DFT (LDA) gives ScAlO3 (space group R-3) a static dielectric constant of 14.8.
revPBE+D3(BJ) gives rutile-type silicon(IV) oxide (remark: doubtful: it includes the strain energy of another functional's geometry) a formation energy of -2.67 eV/atom. Measurements on it find a formation enthalpy of -874.4 kJ/mol (stishovite, 298 K).
DFT-PBEsol predicts that a neutral Ga-site vacancy (V_Ga) in In₂GaSb₃ (space group P3m1, No. 156) (+2% biaxial strain in the (0001) plane (cubic {111}), 24-atom supercell, referenced to the pure elements) has a formation energy of 2.05 eV.
DFT-PBE predicts that W₆Cr₇ (space group R3̄m, No. 166) has a lattice constant a of 4.821 Å, a lattice constant c of 26.64 Å, a density of 13.63 g/cm³, a mean distance to the nearest neighbour of 2.530 Å and a shortest distance between two atoms of 2.393 Å.
HSE06@PBE predicts that the (010) face of InAlO₃ (space group Cc, No. 9) (9.2-Å-thick slab) has an electron affinity of 4.25 eV.
DFT-PBE gives OsAgS₃ (space group R3c, No. 161) a lattice constant a of 6.295 Å and a lattice constant c of 15.91 Å.
DFT-HSE06 gives a neutral In-site vacancy (V_In) (site 3 of 5) in ordered InP₀.₆As₀.₄ (space group Cm, No. 8) (30-atom host supercell) (remark: doubtful: the step to a band edge, which was taken from another method's bands, may not hold here) a calculated gap between filled and empty levels of 0.000 eV.
DFT-r2SCAN predicts that LuInScAlO₆ (space group R3, No. 146) has a lattice constant a of 5.350 Å and a lattice constant c of 13.96 Å.